1. BaBeCl₄ (P2₁/m): r²SCAN+rVV10 shifted to the HSE06 gap n at 589 nm along the indicatrix axis 39° from the crystallographic c axis 1.68, refractive index for 589 nm light polarised parallel to the b-axis 1.69, index of refraction at 589 nm along a principal axis tilted 48° from a 1.71
2. Nb₂PS₁₀Tl (Pc): r²SCAN+rVV10 occupation n_6s per Tl atom 2.0, occupied Tl 6s band center relative to the valence band maximum -4.76 eV, occupation n_6p per Tl atom 0.8, occupation n_4d per Nb atom 4.0, occupation n_3p per P atom 2.8, occupation n_3p per S atom 4.3
3. Sc3IrPd2 (P4/mmm): r²SCAN (remark: metallic, and in good metals electrons carry most of the heat) Pugh's ratio B/G 3.00, longitudinal wave velocity 4.80 km/s, shear wave velocity 2.30 km/s, average speed of sound 2.59 km/s, T_Debye 298 K, glass limit of κ_lat 0.78 W/(m K)
4. FrCmTe₂ (R-3m): r²SCAN+rVV10 occupied Te 5p band center relative to the valence band maximum -1.49 eV